Calculated properties

[DFT-LDA] MgSn4ZnO6 [No. 8] (remark: doubtful: it includes the strain energy of another functional's geometry): enthalpy of formation = -1.70 eV atom⁻¹